{"compound": "WSi2N4 on SnSe2", "method": "r²SCAN+rVV10", "remark": "unreliable, as it has next to no gap", "binding energy per unit area [meV Å⁻²]": 16.1, "vertical distance between the layers [Å]": 3.42, "interface dipole potential step [eV]": -0.133}
{"compound": "Pm-3m KMgF3(100) on Pm-3m SrMnO3(100)", "method": "r²SCAN+rVV10", "work per unit area to separate the interface into two free surfaces [J/m2]": 1.81, "shortest interatomic distance across the interface [Å]": 2.00, "interfacial dipole energy [eV]": -3.13}
{"compound": "SiGe (3.125% Ge)/SiGe (87.5% Ge) heterojunction, pseudomorphic on Si(001)", "method": "HSE06 + SOC", "conduction-band edge of Si₀.₁₂₅Ge₀.₈₇₅ above that of Si₀.₉₆₈₇₅Ge₀.₀₃₁₂₅ [eV]": 0.322, "valence-band edge of Si₀.₉₆₈₇₅Ge₀.₀₃₁₂₅ above that of Si₀.₁₂₅Ge₀.₈₇₅ [eV]": -0.885, "calculated band gap Eg of Si₀.₉₆₈₇₅Ge₀.₀₃₁₂₅ [eV]": 1.10, "calculated band gap Eg of Si₀.₁₂₅Ge₀.₈₇₅ [eV]": 0.534}
{"compound": "Ac(100) (Fm3̄m)/TiSi(110) (Pnma) interface", "method": "r²SCAN+rVV10", "work per unit area to separate the interface into two free surfaces [J/m2]": 2.10, "shortest interatomic distance across the interface [Å]": 2.95, "contact potential difference Φ(Ac) − Φ(TiSi) [eV]": -1.43}
{"compound": "Mg(101̄1) (P6₃/mmc)/RbDyS₂(101̄4) (R3̄m) interface", "method": "r²SCAN+rVV10", "shortest interatomic distance across the interface [Å]": 2.55, "interfacial dipole energy [eV]": 1.42}
{"compound": "NbTi₂O₆", "space_group": "P4₂/mnm", "method": "r2SCAN", "volume [Å3/atom]": 10.9}
{"compound": "Ag(100) (Fm3̄m)/SrAl₄O₇(100) (C2/c) Schottky contact", "method": "r²SCAN+rVV10 with HSE06 band edges", "remark": "this method failed a lab check: a barrier's change between two metals on one substrate", "n-type barrier height [eV]": 1.99, "p-type barrier height [eV]": 3.60}
{"compound": "2D heterostructure WSeTe/InSe", "method": "r²SCAN+rVV10 with HSE06 band edges", "conduction-band edge of WSeTe above that of InSe [eV]": 0.838}
{"compound": "ZrS₃(001) (P2₁/m)/ScNiSb(110) (F4̄3m) interface", "method": "r²SCAN+rVV10", "work per unit area to separate the interface into two free surfaces [J/m2]": 1.31, "shortest interatomic distance across the interface [Å]": 2.22, "interfacial dipole energy [eV]": 1.09}
{"compound": "BN(0001) (P6₃/mmc)/ThOTe(001) (P4/nmm) interface", "method": "r²SCAN+rVV10", "work per unit area to separate the interface into two free surfaces [J/m2]": 0.296, "shortest interatomic distance across the interface [Å]": 3.59, "interfacial dipole energy [eV]": -0.205}
{"compound": "2D heterostructure SnSb₂Te₄/PtTe₂", "method": "HSE06 with r²SCAN's spin-orbit shift", "calculated band gap Eg of PtTe₂ [eV]": 0.646, "calculated band gap Eg of SnSb₂Te₄ [eV]": 0.585}
{"compound": "MoO₃(100) (Pnma) grown on Sr₃P₄(010) (Fdd2)", "method": "r²SCAN+rVV10 with HSE06 band edges", "valence-band edge of MoO₃ above that of Sr₃P₄ [eV]": -2.14, "conduction-band edge of MoO₃ above that of Sr₃P₄ [eV]": -0.434}
{"compound": "FeAl₃Si₂(001) (Pbcn)/WC(101̄0) (P6̄m2) interface", "method": "r²SCAN+rVV10", "work per unit area to separate the interface into two free surfaces [J/m2]": 3.45, "shortest interatomic distance across the interface [Å]": 1.95, "contact potential difference Φ(FeAl₃Si₂) − Φ(WC) [eV]": -0.991}
{"compound": "I4/mmm Sr3Ti2O7(001) on P63/mmc MoS2(0001)", "method": "r²SCAN+rVV10", "work per unit area to separate the interface into two free surfaces [J/m2]": 0.452, "shortest interatomic distance across the interface [Å]": 3.19, "interfacial dipole energy [eV]": -0.767}
{"compound": "MgO(100) (Fm3̄m)/MgRh₂O₄(110) (Fd3̄m) interface, coincidence cell 2", "method": "r²SCAN+rVV10", "work per unit area to separate the interface into two free surfaces [J/m2]": 1.33, "shortest interatomic distance across the interface [Å]": 2.08, "interfacial dipole energy [eV]": -0.611}
{"compound": "ScAlN₂(010) (Pmc2₁) [wurtzite (10-10)]/B(011̄2) (R3̄m) interface", "method": "r²SCAN+rVV10", "work per unit area to separate the interface into two free surfaces [J/m2]": 2.99, "shortest interatomic distance across the interface [Å]": 1.50, "interfacial dipole energy [eV]": -2.68}
{"compound": "Ti₅Te₄(110) (I4/m)/LaS(100) (Fm3̄m) interface", "method": "r²SCAN+rVV10", "work per unit area to separate the interface into two free surfaces [J/m2]": 0.804, "shortest interatomic distance across the interface [Å]": 2.76, "contact potential difference Φ(Ti₅Te₄) − Φ(LaS) [eV]": 1.83}
{"compound": "2D heterostructure MgBr₂/Mo₀.₂₅W₀.₇₅Se₂", "method": "r²SCAN+rVV10", "binding energy per unit area [meV Å⁻²]": 12.3, "vertical distance between the layers [Å]": 3.60, "interface dipole potential step [eV]": -0.0862}
{"compound": "I4/mmm In(101) on Pmmn Ag3Sn(100), fit 3", "method": "r²SCAN+rVV10", "work per unit area to separate the interface into two free surfaces [J/m2]": 1.33, "shortest interatomic distance across the interface [Å]": 2.90, "contact potential difference Φ(In) − Φ(Ag₃Sn) [eV]": -0.577}
{"compound": "Mo₂N(001) (I4₁/amd)/ZnGa₂Te₄(100) (I4̄) interface", "method": "r²SCAN+rVV10", "remark": "this method failed a lab check: work of separation", "work per unit area to separate the interface into two free surfaces [J/m2]": 1.46}
{"compound": "Fm-3m MgO(100) on Pnma SrHfO3(010)", "method": "r²SCAN+rVV10", "work per unit area to separate the interface into two free surfaces [J/m2]": 2.01, "shortest interatomic distance across the interface [Å]": 2.11, "interfacial dipole energy [eV]": -0.440}
{"compound": "BaZnO₂(0001) (P3₁21) grown on Cu₂O(111) (Pn3̄m)", "method": "r²SCAN+rVV10 with HSE06 band edges", "valence-band edge of BaZnO₂ above that of Cu₂O [eV]": -1.00, "conduction-band edge of BaZnO₂ above that of Cu₂O [eV]": 1.03}
{"compound": "IrO₂(110) (P4₂/mnm)/TiN(100) (Fm3̄m) interface", "method": "r²SCAN+rVV10", "work per unit area to separate the interface into two free surfaces [J/m2]": 2.48, "shortest interatomic distance across the interface [Å]": 1.89, "contact potential difference Φ(IrO₂) − Φ(TiN) [eV]": 3.23}
{"compound": "P21/m Zn3Mo2O9(001) on I41/a CaMoO4(001)", "method": "r²SCAN+rVV10 with HSE06 band edges", "valence-band edge of Zn₃Mo₂O₉ above that of CaMoO₄ [eV]": 1.11, "conduction-band edge of Zn₃Mo₂O₉ above that of CaMoO₄ [eV]": 0.695}
{"compound": "HoHg(110) (Pm3̄m)/Cu₂O(110) (Pn3̄m) interface", "method": "r²SCAN+rVV10", "shortest interatomic distance across the interface [Å]": 2.01, "interfacial dipole energy [eV]": -0.526}
{"compound": "WAl", "space_group": "P4/nmm", "method": "r2SCAN", "elastic shear modulus [GPa]": 124, "Young's modulus of elasticity [GPa]": 308}
{"compound": "PtGe/BAs(001) stack", "method": "r²SCAN with HSE06 band edges", "remark": "this method failed a lab check: a barrier's change between two contacts on one III–V crystal; this method failed a lab check: a barrier's change between two nitrides or other such compounds on Si or Ge", "n-type barrier height [eV]": 1.25, "p-type barrier height [eV]": 0.511}
{"compound": "NbSi₂(101̄1) (P6₂22)/TiB₂(101̄1) (P6/mmm) interface", "method": "r²SCAN+rVV10", "work per unit area to separate the interface into two free surfaces [J/m2]": 3.13, "shortest interatomic distance across the interface [Å]": 2.02, "contact potential difference Φ(NbSi₂) − Φ(TiB₂) [eV]": -0.0558}
{"compound": "Sn(101) (I4₁/amd)/Hf₃Al₃C₅(0001) (P6₃/mmc) interface", "method": "r²SCAN+rVV10", "work per unit area to separate the interface into two free surfaces [J/m2]": 2.22, "shortest interatomic distance across the interface [Å]": 2.72, "contact potential difference Φ(Sn) − Φ(Hf₃Al₃C₅) [eV]": 1.16}
{"compound": "W on AlSb(001)", "method": "r²SCAN with HSE06 band edges", "remark": "this method failed a lab check: a barrier's change between two contacts on one III–V crystal; this method failed a lab check: a barrier's change between two nitrides or other such compounds on Si or Ge", "n-type barrier height [eV]": 0.891, "p-type barrier height [eV]": 0.680}
{"compound": "YSi₂(001) (I4₁/amd)/CuScS₂(112̄0) (P3m1) interface", "method": "r²SCAN+rVV10", "shortest interatomic distance across the interface [Å]": 2.19, "interfacial dipole energy [eV]": 0.0521}
{"compound": "NiSb(101̄0) (P6₃/mmc)/HfO₂(001) (P4₂/nmc) Schottky contact", "method": "r²SCAN+rVV10 with HSE06 band edges", "remark": "this method failed a lab check: a barrier's change between two metals on one substrate", "n-type barrier height [eV]": 2.46, "p-type barrier height [eV]": 3.85}